the reaction Ru(C6H6)(chd)* → Ru(cyclo[CCHCHCHCHCH])(chd)* + H* on Ru(0001) precovered with 5.0 O per nm², 1.59 nm² cell, chd: 1,3-cyclohexadiene / rev-vdW-DF2 / breaking C-H bond distance at the TS 1.56 Å / magnitude of the imaginary frequency at the transition state in the rigid-slab approximation 818 cm^-1 / transition-state net Bader charge of the adsorbate 0.05 e / E_ZPE(TS) − E_ZPE(IS) -0.16 eV
Zn-Zr co-doped wurtzite AlN with 8.33% Zn and 8.33% Zr on the cation sites, (0001) film at -3% biaxial strain, one quasi-random Al40Zn4Zr4N48 cell, single domain / r²SCAN (remark: the same calculation in r2SCAN+rVV10 missed its lab check) / d33,f (clamped film, out-of-plane) 2.96 pm/V
YAu2Si2 [I4/mmm, #139] / RPBE (remark: not checked against measurements) / electron-phonon coupling parameter 0.403 / a-axis transport EPC constant 0.420 / transport electron-phonon coupling constant λ_tr along c 0.389 / ω_ln (log-averaged phonon frequency) 11.4 meV
a-Na2Si2O5, reaction Na-O + H2O → Na-OH + H-O of one molecule with one Na-O bond, at one 2.48 Å bond picked for a low transition state, with the attacked Na bonded to 4 O, and the leaving O to 1 Si and 3 Na at angles of 96°, 120° and 121° to the bond / PBE0-D3(BJ) on r2SCAN+rVV10 geometries (remark: barely checked against measurements; a learned potential made the glass; other bonds change too; probably about 0.2 eV too low, to judge by coupled cluster on molecules; the search is unsure in glasses with a metal; leaves out any barrier to the bond's final parting) / E_TS − E(lowest state of the molecule beside the bond) 0.55 eV
amorphous HfO2 with 6.7 OH per 100 Å² of surface, reaction O-H* + HfCp2Me2 → O-Hf(C5H5)Me2* + CpH (HfCp2Me2 = bis(cyclopentadienyl)dimethylhafnium) at a full inhibitor layer of acetylacetone (enol) (bound by Hacac + OH* → C5H7O2* + H2O; 3.3 per nm²), 1.19 nm² cell, gas at 10 Pa / transition-state theory on optB88-vdW//r2SCAN+rVV10 (remark: not checked against measurements; from a constrained structure, not a true saddle; one patch of a glass that a learned potential made; with estimated vibrations) / log10 of the surface reaction rate constant relative to the adsorbed state, k in s⁻¹, T = 250 °C -28.8
alpha-Al2O3 [R-3c], Mg on Al's site, with the pure elements as reservoirs / r2SCAN with HSE06 band edges (remark: not checked against measurements) / energy of defect formation with the Fermi level at the gap centre 1.10 eV / most stable charge state with the Fermi level at midgap -1 e
α-quartz SiO2 [P3221], Cu on Si's site, charge -2, spin 1/2, about C2 symmetry, nucleus: Cu with 4 O at 1.87 to 1.93 Å, part of the defect and with the most spin / DD-PBE0 on HSE06 geometries (remark: not checked against measurements) / e²Qq/h for ⁶³Cu 140 MHz
4H-carborundum [P63mc, #186], O substitutional on C complexed with a vacant Si site, 4H polytype, charge 0, spin 1, on the hexagonal site of C and the quasi-cubic site of Si, about Cs symmetry / r2SCAN on HSE06 geometries / total net spin on carbon atoms 1.90 electrons / total net spin on oxygen atoms 0.00 electrons / total net spin on silicon atoms 0.10 electrons
gaseous SiH3I⁻, doublet, anion of: iodosilane / ωB97X-D3(BJ) / center-to-ligand d_min(Si–H) 1.499 Å / longest centre–ligand distance r_max(Si–H) 1.532 Å / d(Si–I) 2.977 Å / θ_min(H–Si–H) 102 degrees / largest ∠H–Si–H 106 degrees / H-Si-I bond angle (min.) 94 degrees
the reaction Mo(CO)2* → Mo(CO)* + CO* on Mo(110) / optB88-vdW//rev-vdW-DF2 (remark: the same calculation in rev-vdW-DF2 missed its lab check; an earlier saddle may be higher; the saddle is mainly another motion than the bond's breaking; the top lies below the separated reactants or products) / activation energy from the adsorbed reactant 0.37 eV
acetylacetone (enol) adsorbed on bare wurtzite ZnO(10-10), coverage 0.75 per nm², intact / ωB97M-V//r2SCAN+rVV10 (remark: at best metastable, as a reacted form is lower in r2SCAN+rVV10) / E_ad (negative values indicate attraction to the surface) -1.82 eV
bare (100) face of TiN, reaction [C4H9S]* + WF6 → F* + [C4H9S]WF5 at a full inhibitor layer of butanethiol (bound by BuSH → C4H9S* + ½ H2; 5.6 per nm²), 1.78 nm² cell, gas at 10 Pa / transition-state theory on rev-vdW-DF2//r2SCAN+rVV10 (remark: not checked against measurements; from a constrained structure, not a true saddle; the constraint may raise the top; the reference layer relaxed to a lower form; the top may be a constrained point on the way into the layer; with estimated vibrations) / log10 of the reactive sticking probability at 400 °C -17.5
4-layer stack of GaS in AbbA BccB AbbA BccB stacking, sites lettered from the bottom, anions in capitals / HSE06 on r2SCAN+rVV10 geometries (remark: not checked against measurements) / V_2 − V_1 (mean electrostatic potential at each layer's atoms, layers numbered from the bottom) 0.2 mV / V_3 − V_2 (mean electrostatic potential at each layer's atoms, layers numbered from the bottom) 7.1 mV / V_4 − V_3 (mean electrostatic potential at each layer's atoms, layers numbered from the bottom) -14.1 mV
MgRh6P4 [P-6m2, #187], r2SCAN structure / HSE06 + Boltzmann transport with a constant mean free path (remark: the same calculation in r2SCAN missed its lab check; the mean Hall coefficient's sign depends on the scattering that is assumed) / 295 K Hall concentration (unsigned, from the mean Hall coefficient) 3.68 ×10²² cm⁻³ / μ_Hall/ℓ (T = 295 K, MFP ℓ in nm) 0.633 cm2/V·s
a shorted capacitor of wurtzite Al0.67Sc0.33N (0001) between Pt(111) electrodes, 8 cation planes thick, ordered alloy with zigzag chains of the rarer cation, fcc Pt strained to fit the film, abrupt single-domain model, with 1/3 N removed and 1/3 O added for each outermost cation at its top interface, at the top electrode / spin-polarized r2SCAN+rVV10 on geometries relaxed without spin (remark: the same calculation in r2SCAN+rVV10 missed its lab check; includes any change in the interface's bonding) / electron barrier with polarization pointing away from the electrode minus that with it pointing toward the electrode 0.54 eV
aqueous conversion of [Cu(C3H5NO2S)(H2O)3] (square pyramidal, doublet, ligand bound by 1 amine N and 1 thiol S) to [Cu(C3H5NO2S)(H2O)2] (square planar, doublet, ligand bound by 1 amine N and 1 thiol S), balanced by liquid water; ligand, in any protonation state: L-cysteinate / LC-ωPBE-D3(BJ)/SMD//B3LYP-D4 with no outer waters (remark: not checked against measurements) / standard Gibbs energy change (ΔG°, 25 °C) 4.2 kJ mol⁻¹
amorphous InGaZnO4, O atom (bonded to 2 In and 1 Zn; 3.18 Å from the defect) at an O vacancy (charge 0; the missing O was bonded to 1 In, 1 Ga and 1 Zn; nearest metals In at 1.8 Å, Zn at 1.9 Å, Ga at 2.3 Å, In at 2.9 Å and In at 3.5 Å) / r²SCAN (remark: not checked against measurements; a learned potential made the glass; with the core hole its sign may differ) / initial-state oxygen 1s core-electron binding energy minus its mean value in the film without defects -0.46 eV / initial-state ΔBE(O 1s) vs. the same atom without the defect 0.00 eV
an isolated pair of neutral F and Ir atoms, lowest electronic state found, head-on collision, by centre-of-mass energy / scalar-relativistic MP2 (remark: not checked against measurements; lacks spin-orbit coupling, which matters here) / r_min at 1 eV 1.419 Å / r_min at 3 eV 1.372 Å / r_min at 10 eV 1.269 Å / r_min at 30 eV 1.118 Å / r_min at 100 eV 0.905 Å / r_min at 300 eV 0.702 Å
β-trisilicon tetranitride, O substitutional on N complexed with a P substitutional on Si, charge -1, spin 1/2, on the N site with 3 Si at a mean 1.73 Å, about C1 symmetry, nucleus: Si with 4 N at 1.72 to 1.74 Å, 2.58 Å from the atom with the most spin / PBEsol on HSE06 geometries (remark: this charge is never the stable one) / Voronoi atomic spin population ρ 0.047 electrons
Li/1H-MoS2 free-standing monolayer with two adjacent top-face S monovacancies (one Li atom), where it lands from below / r2SCAN+rVV10 (remark: this method missed its lab check) / z coordinate relative to the sheet's mid-plane -3.07 Å
Al(N(CH3)2)2F/CoAl(110) (Al/Co termination) / RPBE//rev-vdW-DF2 (remark: the same calculation in rev-vdW-DF2 missed its lab check) / adsorption energy, with more negative values meaning stronger binding -1.06 eV / formation energy relative to Al(s), CH4(g), NH3(g), HF(g) and H2(g) 1.92 eV
MgO [Fm-3m], vanadium (V, which isn't a vacancy) on Mg's site / G0W0@r2SCAN + r2SCAN relaxation energies (remark: less sure for a partly filled d or f shell; an unsure finite-size correction; the host's gap may be too narrow; a doubtful quasiparticle; not converged with the cell's size; not checked against measurements) / charge-state transition level (2+/3+) referenced to the VBM 1.36 eV
GaAs [F-43m], slip by 1/2[1-10] on (111), in the shuffle set / PBEsol on r2SCAN geometries (remark: not checked against measurements) / γ_us (normal and lateral relaxation) 1052 mJ/m²
Sn monomer on Cu(100), unreacted with the surface / r2SCAN+rVV10 (remark: this method missed its lab check) / E_bind vs. free atom (> 0 if bound) 4.02 eV
N dangling bond (backed by three Ga) with added H near the interface of Al2O3 on GaN(0001), 1.3 Å into the GaN from interface 2, the N face, (000-1), of GaN against Al2O3 / r²SCAN (remark: one site in one model; a lower structure may be missing; not checked against measurements) / detachment energy of hydrogen as a free atom, with the charge state staying at 0 4.79 eV / E_b vs. free H atom (E_F = E_V of GaN, positive when bound) 4.79 eV / E_bind(H) (isolated-atom reference, exothermic positive, E_F at midgap of GaN) 4.57 eV / binding energy with respect to free atomic hydrogen for a Fermi level at the GaN conduction-band edge (positive means favourable) 3.39 eV
the reaction HI* + O* → OH* + I* on Si-terminated MnP-type RhSi(011) (axes b < a < c) / RPBE//rev-vdW-DF2 (remark: probably too high; no saddle, as the path falls straight to the products; the top lies below the separated reactants or products) / E_a along the proposed path (from separately adsorbed reactants) -0.31 eV
gas-phase reaction Rh(MeCp)(CO)2 + H2 → RhH(CO)2 + MeCpH / PBE0-D3(BJ) (remark: not checked against measurements) / reaction enthalpy change, ΔH_rxn (298 K) 172.2 kJ mol⁻¹ / ΔS of reaction at T = 298 K and p = 1 bar 77 J/(mol K)
RuO4 on Si0.5Ge0.5(100)-(2×1):Cl, one Cl on every dimer atom, coverage 0.82 per nm², reacted: split into RuO2 (on Ge and Si), O (on Ge and Si) and O (on Si), 2 Ru-O bonds opened / rev-vdW-DF2//r2SCAN+rVV10 (remark: not checked against measurements; one random arrangement of the alloy; other products may be lower) / ΔE_ads, reactive, from the gas phase (exothermic < 0) -4.75 eV
diamond (carbon), substitutional Se, charge +2 / GGA-PBEsol (remark: from a small supercell, whose images affect the defect strongly) / diagonal element of the isotropic on-site force-constant matrix of Se 50.7 eV/Å²
rhombohedral barium titanium oxide, Hf substitutional on Ti / DD-RSH-CAM (remark: this charge state isn't settled) / nearest-neighbour Hf–O distance, charge state +2 1.95 Å / off-centre displacement of the Hf atom at charge +2 0.16 Å / nearest-neighbour Hf–O distance, charge state +1 2.04 Å / off-centre displacement of the Hf atom at charge +1 0.14 Å / nearest-neighbour Hf–O distance, charge state 0 2.04 Å / off-centre displacement of the Hf atom at charge 0 0.12 Å
an isolated pair of neutral Ne and Ge atoms, lowest electronic state found, relative to the separate atoms / scalar-relativistic CCSD(T) (remark: not checked against measurements) / interaction energy at a separation of 0.15 Å 10679.6 eV / interaction energy at a separation of 0.2 Å 6135.3 eV / interaction energy at a separation of 0.25 Å 3933.0 eV / interaction energy at a separation of 0.3 Å 2586.7 eV / interaction energy at a separation of 0.35 Å 1749.0 eV / interaction energy at a separation of 0.4 Å 1220.8 eV
reaction Rh(acac)3* → Rh(CH3C(O)CHC(CH2)O)(acac)2* + H* on Rh(111) precovered with 5.1 H per nm², 1.57 nm² cell, acac: acetylacetonate / rev-vdW-DF2 (remark: this method missed its lab check on clean surfaces' barriers; any barrier to entering the layer is left out) / transition-state energy relative to the gas-phase reactant -1.91 eV